Within HSE12s+SOC, PtRuMoW (space group Pmmm, no. 47) (on the lattice of NbMoRuPt) is found to have a calculated band gap of 0.00 eV. half-Heusler TiPtGe (space group F-43m) (+2% uniaxial strain along [001]) was studied in DSH, where its calculated band gap equals 1.29 eV. Within DFT-HSE06, Bi2In2CuAg (space group F222, no. 22) (remark: doubtful: it relaxed to a cell whose proportions differ from the given one's by over 8%) is found to have a calculated band gap of 0.00 eV. Within DFT-HSE06, Ba2NbO4 (space group I4/mmm) is found to have a calculated band gap of 0.00 eV. Within HISS+SOC, BeZn3Se2Te2 (space group Pmm2) is found to have a calculated band gap of 2.51 eV. ZnRhSr (space group P-6m2, no. 187) was studied in HSEsol, where its calculated band gap equals 0.00 eV. Within DFT (LDA), As4Se4I3Br (space group Cm, no. 8) is found to have a calculated band gap of 1.02 eV. Within DFT-HSE06, SiC (space group Imm2, no. 44) is found to have a calculated band gap of 1.41 eV. Experimentally, SiC (6H, P63mc) has a band gap of 2.86 eV (300 K).